{"formula": "Cd3Se2Te", "sg": "P3m1, no. 156", "case": "As_{Te}, 1 out of 4", "xc": "r2SCAN+D3(BJ)", "remark": "doubtful: the moment doesn't fit the electron count, so bands are partly filled on this k-mesh", "total spin moment m_s of the cell [Bohr magnetons]": 0.555, "largest atomic spin magnetic moment [Bohr magnetons]": 0.129}
{"formula": "Na6AsPS8", "sg": "P-4, no. 81", "case": "As_{S}^{0} (next to 1 P), 32 atoms per supercell", "xc": "PBEsol+D3(BJ)", "total spin moment m_s of the cell [Bohr magnetons]": 1, "largest atomic spin magnetic moment [Bohr magnetons]": 0.586}
{"formula": "spinel germanium nitride", "case": "In_{Ge} (4-fold site), 16.7% In doping", "xc": "PBE+D3(BJ)", "total spin moment m_s of the cell [Bohr magnetons]": 1, "largest atomic spin magnetic moment [Bohr magnetons]": 0.076}
{"formula": "M'-yttrium tantalate", "sg": "P2/c, no. 13", "case": "V_{Y}^{0}, 24 atoms per supercell", "xc": "PBE", "total spin moment m_s of the cell [Bohr magnetons]": 3, "largest atomic spin magnetic moment [Bohr magnetons]": 0.437}
{"formula": "ferroelectric sodium nitrite", "case": "Na_{i}^{0}, 32 atoms per supercell", "xc": "PBE+D3(BJ)", "total spin moment m_s of the cell [Bohr magnetons]": 0.930, "largest atomic spin magnetic moment [Bohr magnetons]": 0.161}
{"formula": "tetragonal BTO", "sg": "P4mm, no. 99", "case": "V_{Ba}^{0}, 40 atoms per supercell", "xc": "PBE", "remark": "doubtful", "total spin moment m_s of the cell [Bohr magnetons]": 0.105, "largest atomic spin magnetic moment [Bohr magnetons]": 0.007}
{"formula": "ordered Ge0.25Si0.75O2", "sg": "P-4, no. 81", "case": "B_{Si} (site 2 of 2), 1 out of 6", "xc": "PBEsol", "total spin moment m_s of the cell [Bohr magnetons]": 1, "largest atomic spin magnetic moment [Bohr magnetons]": 0.176}
{"formula": "Mg3GaAlO6", "sg": "R3m", "case": "Cl substituting for O (site 4 of 6), 1 in 24", "xc": "revPBE+D3(BJ)", "remark": "doubtful", "total spin moment m_s of the cell [Bohr magnetons]": 0.125, "largest atomic spin magnetic moment [Bohr magnetons]": 0.012}
{"formula": "Mg6S3SeTe2", "sg": "Pmm2, no. 25", "case": "V_{Mg}^{0} (site 5 of 6), 24 atoms per supercell", "xc": "PBEsol+D3(BJ)", "remark": "doubtful: the moment doesn't fit the electron count, so bands are partly filled on this k-mesh", "total spin moment m_s of the cell [Bohr magnetons]": 0.864, "largest atomic spin magnetic moment [Bohr magnetons]": 0.180}
{"formula": "InGa2Al3P6", "sg": "P31m", "case": "neutral Al vacancy, 36-atom cell", "xc": "PBE", "total spin moment m_s of the cell [Bohr magnetons]": 1.072, "largest atomic spin magnetic moment [Bohr magnetons]": 0.153}
{"formula": "MgGdGa", "sg": "P-62m, no. 189", "case": "Si_{Ga} (next to 6 Gd and 3 Mg), 16.7% Si doping", "xc": "r2SCAN", "total spin moment m_s of the cell [Bohr magnetons]": 43.12, "largest atomic spin magnetic moment [Bohr magnetons]": 7.116}
{"formula": "NbW2ReS8", "sg": "Pmm2", "case": "neutral Re-on-S antisite (site 3 of 4), 24-atom cell", "xc": "rev-vdW-DF2", "total spin moment m_s of the cell [Bohr magnetons]": 1.007, "largest atomic spin magnetic moment [Bohr magnetons]": 0.694}
{"formula": "WMo3S8", "sg": "Pmm2", "case": "neutral Mo vacancy (site 3 of 3), 24-atom cell", "xc": "PBE", "remark": "doubtful: the moment doesn't fit the electron count, so bands are partly filled on this k-mesh", "total spin moment m_s of the cell [Bohr magnetons]": 1.816, "largest atomic spin magnetic moment [Bohr magnetons]": 0.236}
{"formula": "ordered WS1.5Se0.5", "sg": "P3m1, no. 156", "case": "vanadium substitutional on tungsten (site 2 of 4), 8.33% V doping", "xc": "LAK", "remark": "doubtful", "total spin moment m_s of the cell [Bohr magnetons]": 0.164, "largest atomic spin magnetic moment [Bohr magnetons]": 0.103}
{"formula": "InGa3Al2N6", "sg": "Cm, no. 8", "case": "V_{Al}^{0} (site 2 of 2), 36 atoms per supercell", "xc": "PBEsol", "total spin moment m_s of the cell [Bohr magnetons]": 2.993, "largest atomic spin magnetic moment [Bohr magnetons]": 0.449}
{"formula": "LiInSnO4", "sg": "Pmc2_1, no. 26", "case": "V_{In}^{0}, 28 atoms per supercell", "xc": "PBE", "total spin moment m_s of the cell [Bohr magnetons]": 3, "largest atomic spin magnetic moment [Bohr magnetons]": 0.551}
{"formula": "high-temperature tetragonal niobium oxyphosphate", "case": "V_{Nb}^{0}, 28 atoms per supercell", "xc": "SCAN", "total spin moment m_s of the cell [Bohr magnetons]": 5, "largest atomic spin magnetic moment [Bohr magnetons]": 1.037}
{"formula": "ScGa2AlO6", "sg": "R3, no. 146", "case": "V_{Al}^{0}, 40 atoms per supercell", "xc": "PBEsol", "total spin moment m_s of the cell [Bohr magnetons]": 3, "largest atomic spin magnetic moment [Bohr magnetons]": 0.395}
{"formula": "graphite (carbon)", "sg": "P6_3/mmc, no. 194", "case": "V_{C}^{0} (site 1 of 2), 48 atoms per supercell", "xc": "SCC-DFTB+LJ (tight binding)", "remark": "doubtful: the moment doesn't fit the electron count, so bands are partly filled on this k-mesh", "total spin moment m_s of the cell [Bohr magnetons]": 2.123, "largest atomic spin magnetic moment [Bohr magnetons]": 0.514}
{"formula": "ordered Ta0.5Nb0.5Co2", "sg": "F-43m, no. 216", "case": "Hf_{Ta}, 1 out of 4", "xc": "PBEsol", "remark": "doubtful", "total spin moment m_s of the cell [Bohr magnetons]": 3.768, "largest atomic spin magnetic moment [Bohr magnetons]": 0.254}
{"formula": "ordered MgCl1.5Br0.5", "sg": "P3m1, no. 156", "case": "V_{Cl}^{0} (site 3 of 3), 24 atoms per supercell", "xc": "PBE+D3(BJ)", "total spin moment m_s of the cell [Bohr magnetons]": 1.005, "largest atomic spin magnetic moment [Bohr magnetons]": 0.033}
{"formula": "magnesium germanium nitride", "sg": "P3m1, no. 156", "case": "V_{Ge}^{0}, +2% biaxial epitaxial strain on (0001) (ordered-phase indexing), 36-atom simulation cell", "xc": "PBE", "total spin moment m_s of the cell [Bohr magnetons]": 4, "largest atomic spin magnetic moment [Bohr magnetons]": 1.376}
{"formula": "wurtzite indium nitride", "case": "Cd_{In}, 5.56% Cd doping", "xc": "r2SCAN", "remark": "doubtful: the moment doesn't fit the electron count, so bands are partly filled on this k-mesh", "total spin moment m_s of the cell [Bohr magnetons]": 0.772, "largest atomic spin magnetic moment [Bohr magnetons]": 0.082}
{"formula": "In4Al2As3Sb3", "sg": "P3m1", "case": "neutral Sb-on-In antisite (site 1 of 4), 36-atom cell", "xc": "PBEsol", "remark": "doubtful", "total spin moment m_s of the cell [Bohr magnetons]": 0.222, "largest atomic spin magnetic moment [Bohr magnetons]": 0.024}